Computed values

Within HSE06, Zr4Co4Ge7 (space group I4/mmm, tetragonal) is found to have a calculated energy band gap of 0.00 eV.
C12H22Cl2CoN2O12 (space group P-1) was studied in r2SCAN+U+rVV10, where its average N Bader charge equals -1.32 e, its average H Bader charge equals 0.49 e, its average Co Bader charge equals 1.49 e, its average C Bader charge equals 0.50 e, its average O Bader charge equals -1.27 e and its average Cl Bader charge equals -0.21 e.
Within r2SCAN+rVV10, rock-salt HgPo is found to have a DOS at EF of 0.60 per eV per atom.
Y3Ni7As4 (space group C2/m, monoclinic) was studied in r2SCAN, where its ρ × λ (worst axis) equals 29.1 ×10⁻¹⁶ Ω m².
Within r2SCAN, Sr2Ca2Cu3GaO9 (space group Ima2, orthorhombic) (remark: metallic, and in good metals electrons carry most of the heat) is found to have a ratio of bulk modulus to shear modulus of 1.96, a speed of longitudinal sound waves of 6.40 km/s, a transverse sound velocity of 3.53 km/s, a Debye velocity of 3.93 km/s, a TD of 505 K and a κL,min of 1.4 W/m·K.
DyFe2Ge2 (space group I4/mmm, tetragonal) was studied in r2SCAN, where its enthalpy of formation equals -0.48 eV atom⁻¹.
Ca4Nb2O9 (space group P1, triclinic) was studied in r2SCAN+SOC, where its valence-band spin splitting equals 0.00 meV and its spin splitting of the conduction band equals 0.00 meV.
Within r2SCAN, Ca2CuSi (space group Amm2, orthorhombic) is found to have an enthalpy of formation of -0.36 eV atom⁻¹.
Within r2SCAN, LaZn2Ga2 (space group P4/nmm, tetragonal) is found to have a reflectance at 450 nm of 55 %, a reflectance at 550 nm of 57 %, a reflectance at 633 nm of 56 % and a reflectance at 650 nm of 56 %.
Within r2SCAN, Sc3RhO (space group Cmcm, orthorhombic) is found to have a bulk elastic modulus of 125 GPa.
Within r2SCAN, La3NiPd2Sn3 (space group P-62m, hexagonal) is found to have a Pd 4d PDOS per atom integrated over occupied states of 9.2, an occupied Pd 4d band center relative to the Fermi level of -3.55 eV, a Sn 5s PDOS per atom integrated over occupied states of 1.4, an occupied Sn 5s band center relative to the Fermi level of -7.62 eV, a Sn 5p PDOS per atom integrated over occupied states of 2.8 and an occupied Sn 5p band center relative to the Fermi level of -2.71 eV.
Within r2SCAN, VCrC (space group P3m1) is found to have a lightness (L*) of 81, a redness (a*) of -1, a b* (CIELAB color) of 2 and a C* of 2.
Within r2SCAN, La12AlSi5 (space group Immm, orthorhombic) is found to have a hyperbolic spectral bandwidth Δ(ħω) of 0.00 eV and a mean imaginary dielectric constant ε₂ due to interband transitions at wavelengths of 800 to 2500 nm of 40.
Within r2SCAN+rVV10, C9H25NOPbSi2 (space group P-1, triclinic) is found to have a hole mass along an axis tilted 11° from [1−1−1] of 14 m_0 and an effective hole mass along a direction 29° from the a axis of 30 m_0.
Within r2SCAN+rVV10 shifted to the HSE06 gap, Al2Si2O5(OH)4 (space group Cc, monoclinic) is found to have a threshold energy for direct absorption of 1 per micrometer of 7.32 eV, a calculated optical absorption onset relative to Eg of 0.19 eV, a threshold energy for direct absorption of 10 per micrometer of 9.17 eV, a direct optical absorption coefficient α at λ = 589 nm of 0.00 per μm and an ideal PCE at 0.5 μm absorber thickness (direct transitions only) of 0.0 %.
Within r2SCAN+rVV10, Nd2Bi (space group I4/mmm) is found to have a DOS at EF of 0.81 per eV per atom.